Calculated properties

solid Mo(C5H8N2)(CO)5 (C5H8N2 has SMILES Cn1[c-][n+](C)cc1), molecular crystal, space group Cc, 4 formula units per primitive cell, hypothetical packing copied from the Cr analogue by r²SCAN-D4//rev-vdW-DF2 (remark: the same calculation in rev-vdW-DF2 missed its lab check on differences between like compounds; melting and decomposition are ignored; this method overstates metal-organics' vapor pressures, on average over tenfold) -> log10 of the vapor pressure in Pa (25 °C) 0.0, log10 of the vapor pressure in Pa (75 °C) 2.5, log10 of the vapor pressure in Pa (125 °C) 4.4, sublimation temperature at a vapor pressure of 1 Torr 339 K
solid C8H20Sb2 (SMILES C[CH2][Sb]([CH2]C)[Sb]([CH2]C)[CH2]C), molecular crystal, space group P21/c, 4 formula units per primitive cell by r²SCAN+rVV10//rev-vdW-DF2 (remark: the same calculation in rev-vdW-DF2 missed its lab check on differences between like compounds; melting and decomposition are ignored; the crystal's bond lengths may be wrong, to judge by measurements; the crystal's vibrations may need more k-points; the crystal's structure is less sure, from a coarse mesh) -> log10 of the vapor pressure in Pa (25 °C) -3.1, log10 of the vapor pressure in Pa (100 °C) 0.8, log10 of the vapor pressure in Pa (150 °C) 2.6, log10 of the vapor pressure in Pa (200 °C) 4.0, sublimation temperature at a vapor pressure of 1 Torr 410 K